formula; symmetry; method; remark; ΔE_mix vs. Imm2 Fe3NiB4 and Imm2 Fe3PtB4 [meV atom⁻¹]
Fe6NiPtB8; C2; DFT-LDA; doubtful: it includes the strain energy of another functional's geometry; 5.422